DFT results

SeS in #5 / MACE-MPA-0+D3(BJ) (machine-learned potential) (remark: doubtful: it relaxed to a cell whose proportions differ from the given one's by over 8%) / volume per atom 27 A^3/atom
delta-SnAu in #194, (112̄0) face, 6.5 Å film / DFT-PBE / surface energy γ 0.8 J m-2